AgMg4La5 [P4/mmm, tetragonal] by r2SCAN meta-GGA => magnetic moment per atom 0.0 μB per atom
CaCuMnSe3 [P21/m] by r2SCAN meta-GGA => magnetic moment per atom 0.7 μB per atom
VY3B7 [Cmcm, orthorhombic] by r2SCAN meta-GGA => magnetic moment per atom 0.0 μB per atom
ScCeSi [I4/mmm, tetragonal] by r2SCAN meta-GGA => magnetic moment per atom 0.7 μB per atom
La5Si2Bi [I4/mcm] by r2SCAN meta-GGA => magnetic moment per atom 0.3 μB per atom
Np2K3O5F2 [I4/mmm, tetragonal] by r2SCAN meta-GGA => magnetic moment per atom 0.4 μB per atom
Fe2Rh3Pt4 [C2/m] by r2SCAN meta-GGA => magnetic moment per atom 0.0 μB per atom
LuFeB4 [Pbam] by r2SCAN meta-GGA => magnetic moment per atom 0.0 μB per atom
Fe2LaCaO6 [Pmn21, orthorhombic] by r²SCAN+U => magnetic moment per atom 0.9 μB per atom
OsPbF7 [P-1, triclinic] by r²SCAN+rVV10 => magnetic moment per atom 0.0 μB per atom
MnY3Ca3Se8 [R-3m, rhombohedral] by r²SCAN+rVV10 => magnetic moment per atom 0.0 μB per atom
NpScTl2S4 [P2/m, monoclinic] by r²SCAN+rVV10 => magnetic moment per atom 0.0 μB per atom